Calculations on Ti substituting for Sc in SrMgSc2Au4 [R-3m] (1 in 8) with PBEsol yield a substitutional energy of 1.0 eV.
Calculations on Nb substituting for W (site 3 of 3) in W3MoS2Te6 [Pmm2] (1 in 6) with r2SCAN+rVV10 yield a substitutional energy of -1.1 eV.
With MS0, we obtain for P substituting for Mg in LiNbO3-type MgTiO3 [R3c] (1 in 8) (remark: doubtful: it includes the strain energy of another functional's geometry) a substitutional energy of 6.2 eV.
With PBEsol, we obtain for Cu substituting for Si (10-fold site) in Ta5Si3 [Fmmm] (1 in 12) a substitutional energy of 1.6 eV.
With HSE06, we obtain for Al_In in ordered In0.25Ga0.75As0.5Sb0.5 [C2] (1-in-4 replacement) a substitutional energy of -0.3 eV.
Calculations on Pt_Ti (site 2 of 3) in O4TaTi [Cmm2] (1-in-6 replacement) with BEEF-vdW (remark: doubtful: it includes the strain energy of another functional's geometry) yield a substitutional energy of 6.3 eV.
Calculations on Ge_In (next to 3 As and 1 P) in Al4As3In2P3 [P3m1] (1-in-8 replacement) with PBEsol yield a substitutional energy of 0.8 eV.
With SevenNet-l3i5 (machine-learned potential), we obtain for Sb substituting for Co in hcp Co [P63/mmc] (1 in 36) a substitutional energy of 0.5 eV.
Calculations on Si substituting for As (site 3 of 3) in Al7N2As5 [Cm] (1 in 10) with r2SCAN yield a substitutional energy of 2.1 eV.
With r2SCAN, we obtain for Cd_Sn in GePd5Sn [P4/mmm] (1-in-4 replacement) a substitutional energy of 0.6 eV.
Calculations on Si_Pb in scrutinyite (plumbic oxide) (1-in-8 replacement) with HSE06 (remark: doubtful: it includes the strain energy of another functional's geometry) yield a substitutional energy of -4.3 eV.
Calculations on Ag_Cu (8-fold site) in Cu3Ga2Y [Cmmm] (1-in-18 replacement) with r2SCAN+SOC (remark: doubtful: it includes the strain energy of another functional's geometry) yield a substitutional energy of 0.5 eV.
Calculations on Co_Fe (8-fold site) in Al6Fe5 [C2/m] (1-in-15 replacement) with PBEsol yield a substitutional energy of -0.6 eV.
With PET-OMat-S (machine-learned potential), we obtain for Ta_Y in AlY [Pm-3m] (1-in-16 replacement) a substitutional energy of 1.9 eV.
With r2SCAN+SOC, we obtain for Pb_In (5-fold site) in BaIn2IrPd [Cmme] (1-in-12 replacement) (remark: doubtful: it includes the strain energy of another functional's geometry) a substitutional energy of 0.3 eV.
Calculations on Ru_Co in CoPd5 [R32] (1-in-4 replacement) with SevenNet-l3i5 (machine-learned potential) yield a substitutional energy of 0.4 eV.